reaction cyclo[CCCHCHCH]* → CHCHCHCC* on Ni-terminated δ-Ni2Si(100) (axes b < a < c)
functional: optB88-vdW//rev-vdW-DF2
remark: the same calculation in rev-vdW-DF2 missed its lab check
activation barrier from the adsorbed reactant: 1.32 eV

SiGe [No. 216], Ge recoil, bonded to 4 Si, 144-atom cell at 0 K, kicked about 3° off [110], 33° from pointing at a bonded neighbour, on a line that passes 0.2 Å from the Ge atom 3.9 Å ahead, one trajectory after a recoil of 27.1 eV
functional: DFT-r2SCAN
remark: not checked against measurements
potential energy over the perfect crystal's (at the trajectory's highest frame): 21.29 eV

a-SiO2, one Xe atom, at one cell's bottleneck, in a ring of 9 Si and 9 O atoms, centred 2.59 Å from the nearest atom of the undisturbed glass, closest contact Xe to O 2.93 Å
functional: r2SCAN on r2SCAN+rVV10 geometries
remark: not checked against measurements; a learned potential made the glass
barrier to permeation (highest point of the easiest path through the glass, relative to the free gas): 1.06 eV
barrier to diffusion (highest point of the easiest path through the glass, relative to the lowest site): 1.16 eV

3C-SiC, hafnium substitutional on silicon (HfSi), neutral
functional: PBEsol (partly with r2SCAN force constants) + T-matrix and Boltzmann transport
remark: the same calculation in r2SCAN missed its lab check; from a small supercell, whose images affect the defect strongly
lattice thermal conductivity at 300 K (1e17 defects/cm³): 477 W/(m K)
lattice thermal conductivity at 300 K (1e18 defects/cm³): 444 W/(m K)
lattice thermal conductivity at 300 K (1e19 defects/cm³): 340 W/(m K)
lattice thermal conductivity at 300 K (1e20 defects/cm³): 157 W/(m K)

GaAs [No. 216], (111) intrinsic stacking fault, under 2% tensile biaxial strain in the plane
functional: DFT-r2SCAN
remark: not checked against measurements
fault energy: 67.3 mJ/m²

amorphous indium zinc oxide with an atomic In:Zn ratio of 1:1, O atom (bonded to 2 In and 1 Zn; to 2 In and 2 Zn without the defect; 2.16 Å from the defect) at an O vacancy (charge +2; the missing O was bonded to 3 In; nearest metals In at 1.9 Å, In at 2.1 Å, In at 2.6 Å, Zn at 2.9 Å and Zn at 3.3 Å)
functional: DFT-r2SCAN
remark: not checked against measurements; a learned potential made the glass; without the cell's charged background, about 0.2 eV higher per unit of positive charge; with the core hole its sign may differ
initial-state O 1s binding-energy shift (relative to its element's mean in the defect-free film): -0.18 eV
initial-state O 1s binding-energy shift (relative to the same atom without the defect): -0.04 eV

amorphous indium gallium zinc oxide with an atomic ratio of In:Ga:Zn = 1:3:6, O atom (bonded to 1 In, 1 Ga and 1 Zn; 2.71 Å from the defect) at an O vacancy (charge 0; the missing O was bonded to 1 In, 1 Ga and 1 Zn; nearest metals Ga at 1.7 Å, In at 1.8 Å, Zn at 2.5 Å, Zn at 3.3 Å and Zn at 3.5 Å)
functional: DFT-r2SCAN
remark: such values missed their lab check; a learned potential made the glass
quadrupole coupling C_Q of ¹⁷O: 3.86 MHz
field-gradient asymmetry η: 0.75

unsupported 5-cation-layer Hf0.5Zr0.5O2 (011) slab cleaved from the monoclinic P21/c phase, Hf and Zr in alternate planes, bare
functional: r2SCAN+rVV10
remark: not checked against measurements
mean bond length of O bound to 2 cations (at the face with the higher vacuum level): 2.00 Å
mean Bader charge of O bound to 2 cations (at the face with the higher vacuum level): -1.25 e
mean bond length of O bound to 3 cations (at the face with the higher vacuum level): 2.20 Å
mean Bader charge of O bound to 3 cations (at the face with the higher vacuum level): -1.33 e